Computed values

Ca2 O6 Sb1 Y1 (#148); DFT-r2SCAN; 2p orbital population per O atom (occupied states) 5.1; O 2p-band center vs. VBM (occupied states) -1.53 eV
Co1 Ga1 Ta1 (#187); DFT-r2SCAN; 5d orbital population per Ta atom (occupied states) 4.1; occupied Ta 5d band center relative to the Fermi level -2.55 eV; 3d orbital population per Co atom (occupied states) 7.8; occupied Co 3d band center relative to the Fermi level -1.92 eV; 4s orbital population per Ga atom (occupied states) 1.1; occupied Ga 4s band center relative to the Fermi level -7.40 eV
Ag2 C1 La6 N1 (#14); DFT-r2SCAN; 2p orbital population per C atom (occupied states) 3.1; occupied C 2p band center relative to the Fermi level -1.50 eV; 2p orbital population per N atom (occupied states) 4.0; occupied N 2p band center relative to the Fermi level -2.83 eV
Ca4ScHf3As8 (R-3m); DFT-r2SCAN; 3d orbital population per Sc atom (occupied states) 1.7; 5d orbital population per Hf atom (occupied states) 2.7; 4s orbital population per As atom (occupied states) 1.7; occupied As 4s band center relative to the Fermi level -10.19 eV; 4p orbital population per As atom (occupied states) 4.3; occupied As 4p band center relative to the Fermi level -2.08 eV
Ir1 Sc1 Si1 (#189); DFT-r2SCAN; 3d orbital population per Sc atom (occupied states) 1.9; occupied Sc 3d band center relative to the Fermi level -2.50 eV; 5d orbital population per Ir atom (occupied states) 8.1; occupied Ir 5d band center relative to the Fermi level -3.33 eV; 3p orbital population per Si atom (occupied states) 3.1; occupied Si 3p band center relative to the Fermi level -3.67 eV
C$_{17}$H$_{13}$FO$_2$ (#2); r2SCAN+rVV10; 2p orbital population per C atom (occupied states) 2.8; C 2p-band center vs. VBM (occupied states) -5.46 eV; 1s orbital population per H atom (occupied states) 0.7; H 1s-band center vs. VBM (occupied states) -6.41 eV; 2p orbital population per O atom (occupied states) 4.4; O 2p-band center vs. VBM (occupied states) -5.70 eV
C$_{19}$H$_{11}$NO$_2$ (#7); r2SCAN+rVV10; 2p orbital population per N atom (occupied states) 3.5; N 2p-band center vs. VBM (occupied states) -3.97 eV
sodium calcium phosphate (#63); DFT-r2SCAN; 3p orbital population per P atom (occupied states) 1.1; P 3p-band center vs. VBM (occupied states) -4.75 eV; 2p orbital population per O atom (occupied states) 5.2; O 2p-band center vs. VBM (occupied states) -2.45 eV